According to HISS, O on C's site with added H near the SiO2/4H-SiC(11-20) interface (2.5 Å on the 4H-SiC side of interface 1) (remark: one site in one model; not checked against measurements) has a binding energy of H relative to a free H atom (positive if bound), charge state +1 before and after binding of 3.15 eV, a binding energy of H relative to a free H atom (positive if bound), charge state 0 before and after binding of 1.56 eV, a binding energy relative to an isolated H atom with the Fermi level at midgap of 4H-SiC (positive = bound) of 3.05 eV and a hydrogen binding energy referenced to the isolated atom in the n-type limit (Fermi energy at the CBM of 4H-SiC, positive if favorable) of 2.46 eV.
According to HSE06, F on N's site with added H near the interface of Si3N4 on the polar faces of GaN (3.2 Å deep in GaN, interface 1, Ga-face (0001) GaN/Si3N4) (remark: one site in one model; not checked against measurements) has a binding energy of H relative to a free H atom (positive if bound), charge state +1 before and after binding of 2.64 eV, a binding energy relative to an isolated H atom with the Fermi level at midgap of GaN (positive = bound) of 1.58 eV and an energy gain on capture of a neutral H atom from vacuum (Fermi level at the GaN conduction-band minimum, positive if exothermic) of 1.81 eV.